First-principles data

Formula & Space group & Case & Theory & Remark & Result \\
\hline
tetragonal Pd7PbP2 & I4/mmm & (001) biaxial strain, ε = -2.4% & MS-B86bl & doubtful & D(E) averaged from about 0.2 eV below to about 0.2 eV above EF 0.393 states/eV per atom \\
monoclinic LaIBr & P2_1/m & - & TM & - & D(E) averaged from about 0.2 eV below to about 0.2 eV above EF 0.714 states/eV per atom \\
mitrofanovite Pt3Te4 & R-3m & - & rev-vdW-DF2 & - & D(E) averaged from about 0.2 eV below to about 0.2 eV above EF 0.339 states/eV per atom \\
HfZrTaS6 & P3m1 & on the lattice of HfZrTaSe6 & DFT-LDA & - & D(E) averaged from about 0.2 eV below to about 0.2 eV above EF 0.333 states/eV per atom \\
β-dichromium nitride & - & +3% uniaxial strain parallel to [1-100] & LAK & - & D(E) averaged from about 0.2 eV below to about 0.2 eV above EF 0.943 states/eV per atom \\
VPt2S6 & P-3m1 & - & rev-vdW-DF2 & - & D(E) averaged from about 0.2 eV below to about 0.2 eV above EF 0.290 states/eV per atom; DOS spin polarization near EF 71.31 %; largest on-site spin moment 1.211 μB; E_MAE (easy axis > 0) 0.013 meV per atom; magneto-crystalline anisotropy energy (MAE) per volume (positive values favour an easy axis) 0.111 MJ/m³; M_orb for the most magnetic atomic species -0.024 μB \\
hexagonal InB2 & P6/mmm & - & DFT (PBEsol) & - & D(E) averaged from about 0.2 eV below to about 0.2 eV above EF 0.272 states/eV per atom; average Fermi velocity 12.80 10⁵ m/s \\
Pt2TaTe6 & C2/m & on the lattice of Zr2TaTe6 & DFT-LDA & - & D(E) averaged from about 0.2 eV below to about 0.2 eV above EF 0.592 states/eV per atom \\
HfPdAg & I4mm & -0.5% uniaxial strain along [110] & r2SCAN+rVV10 & - & D(E) averaged from about 0.2 eV below to about 0.2 eV above EF 0.341 states/eV per atom; average Fermi velocity 5.666 10⁵ m/s \\
rhombohedral Y2Ru3Cu & R-3m & - & r2SCAN meta-GGA & - & D(E) averaged from about 0.2 eV below to about 0.2 eV above EF 0.990 states/eV per atom \\
orthorhombic TaTiMo5Pd & Immm & - & r2SCAN meta-GGA & - & D(E) averaged from about 0.2 eV below to about 0.2 eV above EF 0.965 states/eV per atom \\
Y2IrPd3 & R-3m & at 4 GPa & HSE06 hybrid DFT & - & D(E) averaged from about 0.2 eV below to about 0.2 eV above EF 0.600 states/eV per atom \\
tetragonal TiNi4Cd3 & I4/mmm & - & r2SCAN meta-GGA & - & D(E) averaged from about 0.2 eV below to about 0.2 eV above EF 0.534 states/eV per atom \\
simple hexagonal germanium & - & - & SOGGA & - & D(E) averaged from about 0.2 eV below to about 0.2 eV above EF 0.397 states/eV per atom; average Fermi velocity 15.38 10⁵ m/s \\
orthorhombic Ta3Ru3Pd2 & Pmmm & (100) biaxial strain, ε = -2.25% & TPSS & - & D(E) averaged from about 0.2 eV below to about 0.2 eV above EF 0.735 states/eV per atom \\
tetragonal GdNiO2 & P4/mmm & under 12 GPa & r2SCAN meta-GGA & - & D(E) averaged from about 0.2 eV below to about 0.2 eV above EF 0.123 states/eV per atom; DOS spin polarization near EF 66.30 %; largest on-site spin moment 6.769 μB \\
orthorhombic WTe3 & Cmcm & - & rVV10 & - & D(E) averaged from about 0.2 eV below to about 0.2 eV above EF 0.445 states/eV per atom \\
tetragonal Mg2TaPt4Si3 & P-4m2 & - & r2SCAN meta-GGA & doubtful & D(E) averaged from about 0.2 eV below to about 0.2 eV above EF 0.316 states/eV per atom \\
orthorhombic LaZn2GaAl & Imm2 & (001) biaxial strain, ε = -0.5% & r2SCAN meta-GGA & - & D(E) averaged from about 0.2 eV below to about 0.2 eV above EF 0.273 states/eV per atom; strain energy 0.412 meV per atom; average in-plane normal stress (+ tensile, − compressive) -0.565 GPa \\
monoclinic Ti3Te4 & C2/m & under 1.5 GPa & GAM & - & D(E) averaged from about 0.2 eV below to about 0.2 eV above EF 0.833 states/eV per atom \\
Cu2RhAl3 & P4/mmm & - & r2SCAN meta-GGA & - & D(E) averaged from about 0.2 eV below to about 0.2 eV above EF 0.338 states/eV per atom \\
bcc tin & Im-3m & under 3 GPa & r2SCAN meta-GGA & - & D(E) averaged from about 0.2 eV below to about 0.2 eV above EF 0.527 states/eV per atom; average Fermi velocity 16.11 10⁵ m/s \\
cubic MgPt4Ag & F-43m & - & PBEsol+U & doubtful & D(E) averaged from about 0.2 eV below to about 0.2 eV above EF 0.480 states/eV per atom \\
orthorhombic NbMoB2 & Amm2 & - & MS2 & - & D(E) averaged from about 0.2 eV below to about 0.2 eV above EF 0.391 states/eV per atom; average Fermi velocity 5.479 10⁵ m/s \\
tetragonal zirconium digermanide (ZrGe2) & P4/nmm & - & LDA (VWN) & - & D(E) averaged from about 0.2 eV below to about 0.2 eV above EF 0.851 states/eV per atom \\
orthorhombic YbFeIn2 & Cmcm & - & DFT (PBEsol) & - & D(E) averaged from about 0.2 eV below to about 0.2 eV above EF 1.656 states/eV per atom; DOS spin polarization near EF -55.12 %; largest on-site spin moment 2.088 μB \\
trigonal TiMoSe2Te2 & P3m1 & (0001) biaxial strain, ε = +2.4% & r2SCAN+rVV10 & doubtful: the average over energy may be far from the value at the Fermi level itself, and can even change the other way & D(E) averaged from about 0.2 eV below to about 0.2 eV above EF 0.310 states/eV per atom \\
orthorhombic InAl3N2As2 & Cmm2 & in the InGa3N2As2 lattice & DFT (PBEsol) & - & D(E) averaged from about 0.2 eV below to about 0.2 eV above EF 0.160 states/eV per atom \\
tetragonal BaAuZn2Ga & I4mm & - & MGGAC & - & D(E) averaged from about 0.2 eV below to about 0.2 eV above EF 0.490 states/eV per atom \\
hexagonal TiCo7 & P-6m2 & - & AM05 & doubtful & D(E) averaged from about 0.2 eV below to about 0.2 eV above EF 1.125 states/eV per atom; DOS spin polarization near EF -60.53 %; largest on-site spin moment 1.506 μB \\
hexagonal ZnAu2Ga & P6_3/mmc & in the MgAu2Ga lattice & DFT-LDA & - & D(E) averaged from about 0.2 eV below to about 0.2 eV above EF 0.204 states/eV per atom \\
tetragonal ScTiPd6 & P4/mmm & (001) biaxial strain, ε = +1% & vdW-DF2 & doubtful & D(E) averaged from about 0.2 eV below to about 0.2 eV above EF 0.405 states/eV per atom \\